formula; space group; case; functional; remark; result
Ta3SiBi2; P1; -; r2SCAN+rVV10; -; volume 23 A^3/atom
HfMo2O5; C2/c; -; r2SCAN+rVV10; the magnetic order is undecided; "maximum local magnetic moment 0.71 μB; saturation magnetization 0.05 T; absolute spin polarisation at the Fermi level 28 %"
NaAgSiF6; Pnma; -; r2SCAN meta-GGA; -; volume 12 A^3/atom
Fr2BiCu3F11; Pm; -; r2SCAN+U; -; calculated energy gap 2.6 eV
HfFeB2; Pnma; -; r2SCAN meta-GGA; -; formation energy -0.6 eV/atom
cubic perovskite SrSiO3; -; -; HSE06 hybrid DFT; -; calculated minimum vertical gap between the valence and conduction bands 5.41 eV
MgB; Cmcm; -; r2SCAN meta-GGA; -; volume 12 A^3/atom
NbMn4Al8; I4/mmm; -; DFT (PBEsol); -; magnetic moment per atom 0.0 μB/atom
FeMo2O4; I41/amd; -; r2SCAN+U; -; "theoretical density 6.07 g/cc; energy relative to competing phases -12 meV atom⁻¹"
Ni2MnGeO6; Pna21; -; r2SCAN+U; -; magnetic moment per atom 0.0 μB/atom
TlSbO3; P-31c; -; HSE06 hybrid DFT; -; calculated minimum vertical gap between the valence and conduction bands 3.27 eV
Rb2PaNbS6; Fm-3m; -; HSEsol; -; "calculated minimum vertical gap between the valence and conduction bands 0.47 eV; bandgap calculated with spin–orbit coupling (SOC) 0.40 eV; theoretical density 4.53 g/cc; energy relative to competing phases 120 meV atom⁻¹"
FeIn2Se3S; R3m; -; r2SCAN+rVV10; the magnetic order is undecided; magnetic moment per atom 0.0 μB/atom
FeIn4Si5; Pmm2; -; r2SCAN meta-GGA; -; formation energy 0.0 eV/atom
Sc3ZrO; Cm; (110) surface; r2SCAN meta-GGA; -; surface energy per unit area 1.5 J m-2
LuTaRu4Sn2(211) surface; I41/amd; -; r2SCAN meta-GGA; -; surface energy per unit area 2.3 J m-2
CuSb; P4/nmm; no spin; r2SCAN+rVV10; -; "theoretical density 7.22 g/cc; cohesion energy 3.30 eV/atom; DOS(EF) 0.369 per eV per atom"
CuGaSe2; P-4m2; -; derived from AFQMC on cohesion (with the RPA's size correction); -; correlation energy contribution to cohesion 1.65 eV/atom
Rh4SbTe3; P-6m2; -; r2SCAN meta-GGA; -; incompressibility 139 GPa
Mo2Rh15Pd; P-6m2; -; r2SCAN meta-GGA; -; "theoretical density 12.19 g/cc; cohesion energy 5.48 eV/atom; DOS(EF) 1.235 per eV per atom"
La2TiWS6; P21; -; r2SCAN+rVV10; -; formation energy -1.8 eV/atom
FeSnAs; Pmn21; -; r2SCAN+rVV10; -; magnetic moment per atom 0.0 μB/atom
WO3(11-20) surface; P63; -; r2SCAN meta-GGA; -; surface energy per unit area 0.6 J m-2
NiIr7; Fm-3m; -; r2SCAN meta-GGA; -; magnetic moment per atom 0.3 μB/atom